{"formula": "Bi2ScSbSe2Te4", "sg": "Pm", "case": "sheet, thickness 1 layer", "xc": "HSE06", "calculated band gap [eV]": 1.36}
{"formula": "MnFeTe2", "sg": "P-3m1", "case": "(11-20) surface, 8.3 Å slab", "xc": "PBE", "work function Φ [eV]": 4.66}